Calculated properties

ordered InP0.5As0.5 (space group P-4m2, #115) by BLYP => incompressibility 44 GPa